Calculated properties

HSE06 ΔSCF on r2SCAN geometries run on zincite (zinc oxide), substitutional tin impurity at the zinc site next to a substitutional gallium impurity at the zinc site, charge +1, atom: Sn with 4 O at 2.12 to 2.47 Å, part of the defect (remark: such values missed their lab check, which had only other elements) finished: Sn 3d core-level shift with respect to Sn_Zn in the +2 charge state = -2.16 eV
HSE06 ΔSCF on r2SCAN geometries run on alpha-quartz silica (space group P3_221), substitutional tin impurity at the silicon site next to a substitutional arsenic impurity at the silicon site, charge +1, atom: Sn with 4 O at 1.89 to 2.00 Å, part of the defect (remark: such values missed their lab check, which had only other elements) finished: Sn 3d core-level shift with respect to Sn_Si in the 0 charge state = 1.17 eV
PBEsol ΔSCF on r2SCAN geometries run on diamond-cubic germanium (space group Fd-3m), substitutional tin atom next to a substitutional silicon atom, at the measured lattice, charge 0, atom: Sn with 1 Si at 2.55 Å and 3 Ge at 2.58 Å, part of the defect (remark: such values missed their lab check, which had only other elements; one k-point can split like atoms by about 0.3 eV) finished: Sn 3d core-level shift with respect to Sn_Ge in the 0 charge state = 0.00 eV
PBEsol ΔSCF on r2SCAN geometries run on monoclinic gallium oxide, substitutional tin impurity at the gallium site next to a substitutional nitrogen impurity at the oxygen site, charge 0, on the O site with 4 Ga at 1.87 to 2.07 Å and the Ga site with 6 O at 1.94 to 2.07 Å, atom: Sn with 5 O at 2.04 to 2.14 Å and 1 N at 2.06 Å, part of the defect (remark: such values missed their lab check, which had only other elements) finished: Sn 3d core-level shift with respect to Sn_Ga in the +1 charge state = -0.80 eV
HSE06 ΔSCF on r2SCAN geometries run on monoclinic hafnium oxide (space group P2_1/c), interstitial nitrogen atom next to a substitutional tin impurity at the hafnium site, charge -1, on the O site with 3 Hf at 2.04 to 2.14 Å, atom: Sn with 1 N at 2.06 Å and 6 O at 2.07 to 2.29 Å, part of the defect (remark: such values missed their lab check, which had only other elements) finished: Sn 3d core-level shift with respect to Sn_Hf in the 0 charge state = -0.39 eV
HSE06 ΔSCF on r2SCAN geometries run on silicon-I, substitutional tin atom next to a substitutional nitrogen atom, charge +1, atom: Sn with 1 N at 2.41 Å and 3 Si at 2.57 Å, part of the defect (remark: such values missed their lab check, which had only other elements; one k-point can split like atoms by about 0.3 eV) finished: Sn 3d core-level shift with respect to Sn_Si in the 0 charge state = 1.21 eV
HSE06 ΔSCF on r2SCAN geometries run on cassiterite (tin dioxide), oxygen vacancy defect next to a substitutional aluminum impurity at the tin site, charge +1, atom: Sn with 5 O at 1.97 to 2.04 Å, 2.3 Å from the defect (remark: such values missed their lab check, which had only other elements) finished: Sn 3d core-level shift relative to the perfect crystal = 0.93 eV
HSE06 ΔSCF run on amorphous SiO2 on rutile SnO2(101), Sn atom (bonded to 5 O at 1.97 to 2.12 Å; 1.3 Å into the rutile SnO2 from the interface) in a stack (remark: atoms' shifts narrowly missed their lab check; one small model of the interface) finished: core-level Sn 3d binding-energy shift (relative to the mean line inside the rutile SnO2) = 0.92 eV
HSE06 ΔSCF on HSE06+D3(BJ) geometries run on a-Al2O3/SnO(001), Sn atom (bonded to 4 O at 2.21 to 2.29 Å; 1.7 Å into the SnO from the interface) in a stack (remark: atoms' shifts narrowly missed their lab check; one small model of the interface) finished: Sn 3d chemical shift from the average binding energy in the bulk-like region of the SnO = 0.11 eV
r2SCAN ΔSCF run on InGaZnO4 (space group P2/m), Mg on Zn's site next to Sn on Ga's site, Ga and Zn ordered in rows, charge +1, atom: Sn with 5 O at 1.97 to 2.12 Å, part of the defect (remark: such values missed their lab check, which had only other elements) finished: Sn 3d core-level shift with respect to Sn_Ga in the +1 charge state = 0.00 eV, initial-state term of ΔEB(Sn 3d) (reference: Sn on the Ga site, defect charge +1) = -0.01 eV, final-state screening term in ΔEB(Sn 3d) relative to Sn_Ga(q = +1) = 0.01 eV
r2SCAN ΔSCF run on wurtzite GaN (space group P63mc), Sn on Ga's site next to a vacancy of N, charge 0, atom: Sn with 3 N at 2.11 to 2.17 Å, part of the defect (remark: such values missed their lab check, which had only other elements) finished: Sn 3d core-level shift with respect to Sn_Ga in the +1 charge state = -1.26 eV, initial-state term of ΔEB(Sn 3d) (reference: Sn on the Ga site, defect charge +1) = -0.88 eV, final-state screening term in ΔEB(Sn 3d) relative to Sn_Ga(q = +1) = -0.38 eV
HSE06 ΔSCF on r2SCAN geometries run on w-aluminum nitride, substitutional tin impurity at the aluminum site, charge -1, atom: Sn with 4 N at 2.16 to 2.68 Å, part of the defect (remark: such values missed their lab check, which had only other elements) finished: Sn 3d core-level shift with respect to Sn_Al in the +1 charge state = -2.39 eV